Within r²SCAN+rVV10, BiYS3 (Pnma, no. 62) is found to have a heat of formation of -1.40 eV/atom.
The (112) surface of Pt5LuSi (P4/mmm, no. 123) was studied in DFT (r2SCAN), where its work function Φ equals 4.96 eV.
In7Cd2Ag4Li6AsS20 (I-4, no. 82) was studied in r²SCAN+rVV10, where its density equals 4.01 g/cm3 and its cohesive energy per atom equals 3.51 eV/atom.
ZrSm2PbO7 (P4122, no. 91) was studied in DFT (r2SCAN) (remark: 4f moments left out), where its total magnetic moment per atom equals 0.00 μB per atom.
Within DFT (r2SCAN), the (101) surface of Eu3GaO (P4/mbm) is found to have a surface energy per unit area of 0.77 J m⁻².
The (10-10) surface of AgSO3 (P321) was studied in r²SCAN+rVV10, where its surface energy per unit area equals 0.43 J m⁻².
AlGaMgO4 (Imma, no. 74) was studied in hybrid DFT (HSE06), where its calculated band-gap energy equals 5.81 eV.
Within the study of adsorption in HSE06+D4 (starting from r²SCAN's structures), the (001) surface of Ni5V (P2/m, no. 10) is found to have a ΔE_ads(CO) at the HSE06-D4 level of -1.46 eV.
Within r²SCAN+rVV10, the (012) surface of Zn2Hg2Se3S (C2, no. 5) is found to have a surface energy per unit area of 0.44 J m⁻².
The (101) surface of TcVSi4 (P21/m, no. 11) was studied in DFT (r2SCAN), where its work function Φ equals 4.53 eV.
Within DFT (r2SCAN), GaCo7HfLu3 (R3m, no. 160) is found to have a K_0 of 129 GPa.
RhScO3 (R32, no. 155) was studied in DFT (r2SCAN), where its density equals 5.86 g/cm3, its formation energy with respect to competing phases equals 44 meV/atom and its cohesive energy per atom equals 5.93 eV/atom.
Within DFT (r2SCAN), the (110) surface of antiperovskite Li3OCl is found to have a surface energy per unit area of 0.66 J m⁻².
Interstitial H (H_i) in AlZnBO4 (Pnma, no. 62) was studied in DFT (r2SCAN), where its binding energy (BE) of one additional H atom equals -3.08 eV, its ΔV on adding one H atom equals 5.0 Å^3 and its net spin moment change of the simulation cell after inserting one hydrogen atom equals 1 Bohr magnetons.
The (310) surface of gamma-Zn11Co2 was studied in DFT (r2SCAN), where its surface energy per unit area equals 1.42 J m⁻².
Within hybrid DFT (HSE06), In2Be15Mg7Te24 (P1, no. 1) (carriers: both) is found to have a smallest same-k energy difference, up to 5 eV, between the lowest conduction band and the next near the conduction band minimum in HSE06 without spin-orbit interaction of 0.19 eV, a hole effective mass along the lightest direction (HSE06, no SOC) of 0.48 m₀, a non-SOC HSE06 hole mass in the direction of largest mass of 1.79 m₀, an assured HSE06 hole DOS effective mass without spin-orbit coupling of 0.74 m₀, a p-type Fermi surface complexity factor calculated with HSE06 neglecting spin–orbit interaction of 1.0 and an assured valence-band Fermi surface complexity factor N_v*K* from HSE06 without spin–orbit interaction of 1.0.
NaLiMgSiTe4 (Pc) was studied in hybrid DFT (HSE06), where its calculated E_g^dir equals 2.72 eV and its calculated band-gap energy (incl. SOC) equals 2.37 eV.
Within DFT (r2SCAN), RbZrTi4NbSi10As2 (Pmmn) is found to have a total magnetic moment per atom of 0.00 μB per atom.
Bi2SnMg (I-42d, no. 122) was studied in r²SCAN+rVV10, where its density equals 6.27 g/cm3, its formation energy with respect to competing phases equals 99 meV/atom, its cohesive energy per atom equals 2.62 eV/atom and its electronic density of states at the Fermi level N(E_F) equals 0.00 per eV per atom.
Within DFT (r2SCAN), Cr11Se18 (P2/m, no. 10) is found to have a K_0 of 44 GPa.
Within DFT (r2SCAN), LiCdInI4 (Pnma) is found to have a K_0 of 15 GPa.
Within r²SCAN+rVV10, MoVAgS4 (Cmcm, no. 63) is found to have a total magnetic moment per atom of 0.00 μB per atom.
Within RPBE, the (101) surface of SnNiLi (Pnma, no. 62) is found to have a H adsorption energy (RPBE) of -0.40 eV.
Within DFT (r2SCAN), Cu21Mn3Si3O32P5 (P1, no. 1) is found to have a density of 5.10 g/cm3, a formation energy with respect to competing phases of 135 meV/atom and a cohesive energy per atom of 4.76 eV/atom.